With PBE0, we obtain for orthorhombic Bi₂SiO₅ (space group Cmc2₁) a high-frequency dielectric constant ε∞ of 4.28, a frequency of the lowest Γ-point optical mode of 54 cm-1 and a highest zone-centre phonon wavenumber with the longitudinal-optical (LO) correction of 1081 cm-1.
With r2SCAN, we obtain for cubic SrSnO3 (space group Pm-3m) a high-frequency dielectric constant ε∞ of 3.87, a lowest optical phonon frequency of 84 cm-1 and a highest zone-centre phonon wavenumber with the longitudinal-optical (LO) correction of 796 cm-1.
Calculations on V₄SnO₁₂ (space group P-1) with r2SCAN yield a high-frequency dielectric constant ε∞ of 4.24, a frequency of the lowest Γ-point optical mode of 97 cm-1 and a highest zone-centre phonon wavenumber with the longitudinal-optical (LO) correction of 1096 cm-1.
With r2SCAN0, we obtain for Ca₂K₃SbO₆ (space group C2/m) a high-frequency dielectric constant ε∞ of 2.91, a frequency of the lowest Γ-point optical mode of 84 cm-1 and a highest zone-centre phonon wavenumber with the longitudinal-optical (LO) correction of 617 cm-1.